DFT results

Within optB86b-vdW, NbW₃S₇Se [P3m1, no. 156] (uniaxial strain ε = +2% along [1-100]) is found to have a density of states within about 0.4 eV of the Fermi energy of 0.192 states/eV per atom.
Within PBE, Fe3Pt3Pd2Ni4 [Pmm2] is found to have a density of states within about 0.4 eV of the Fermi energy of 0.972 states/eV per atom, a DOS spin polarization near EF of -52.09 % and a largest local magnetic moment (spin contribution) of 3.154 Bohr magnetons.
Within PBE, α-Ta₅Si₃ (ε_biax = -3% in the (110) plane) is found to have a density of states within about 0.4 eV of the Fermi energy of 0.363 states/eV per atom, an E_strained − E_unstrained of 41.01 meV atom⁻¹ and an average in-plane stress (tensile positive) of -14.27 GPa.
Within LDA, W2HfSnS8 [C2/m] is found to have a density of states within about 0.4 eV of the Fermi energy of 0.407 states/eV per atom.